Calculated properties

At the rev-vdW-DF2 level, Al(CH3CH(CH2)CH3)2Cp adsorbed on Al-terminated θ-CuAl2(001) shows a shortest bond from adsorbate Al to surface Al of 2.75 Å, a shortest bond from adsorbate C to surface Al of 2.08 Å, a longest Al-C bond length within the adsorbate of 2.03 Å and a longest C-C bond length within the adsorbate of 1.54 Å. At the rev-vdW-DF2 level, Al(CH3)3/Al3Sc(111) with mixed Al/Sc termination shows a shortest bond from adsorbate Al to surface Al of 2.90 Å, a shortest bond from adsorbate Al to surface Sc of 3.03 Å, a shortest bond from adsorbate C to surface Sc of 2.56 Å, a shortest bond from adsorbate H to surface Sc of 2.27 Å and a longest Al-C bond length within the adsorbate of 2.04 Å. According to rev-vdW-DF2, Al(CH3CH(CH3)O)(C2H5)2(ads) on gamma-TiAl(110) (Al-terminated) (remark: some starts fell apart, so it may be short-lived) has a shortest bond from adsorbate Al to surface Al of 2.65 Å, a shortest bond from adsorbate Al to surface Ti of 2.84 Å, a shortest bond from adsorbate C to surface Al of 2.17 Å, a shortest bond from adsorbate O to surface Al of 1.89 Å, a longest Al-C bond length within the adsorbate of 2.32 Å and a longest C-C bond length within the adsorbate of 1.54 Å. At the r2SCAN+rVV10 level, AlMe2Cl adsorbed on bare RuAl(110) (coverage 1.00 per nm², intact) (remark: at best metastable, as a reacted form is lower in r2SCAN+rVV10) shows a shortest bond from adsorbate Al to surface Al of 2.70 Å, a shortest bond from adsorbate Al to surface Ru of 2.50 Å, a shortest bond from adsorbate Cl to surface Ru of 2.56 Å, a shortest bond from adsorbate C to surface Ru of 2.35 Å, a largest change in Al-C bond length on adsorption of 0.164 Å and a largest change in Al-Cl bond length on adsorption of 0.124 Å.